Calculated properties

We ran DFT (r2SCAN) on the yttrium tantalum oxide YTa$_{2}$O$_{6}$ (space group Pmc2$_{1}$) and found that its volume per atom is 13.0 Å³/atom. We ran DFT (r2SCAN) on Mg2AlTi9N12 (space group P2/m) and found that its volume per atom is 9.4 Å³/atom.